First-principles data

1. Sc3AlN4 [I4/mmm]: PBEsol lattice parameter a 4.410 Å, lattice parameter c 8.705 Å, D$_{calc}$ 4.274 g/cm^3, mean nearest-neighbour (NN) spacing 2.147 Å, shortest N–neighbor distance in the first coordination shell 2.089 Å, largest N–ligand distance in the first coordination shell 2.263 Å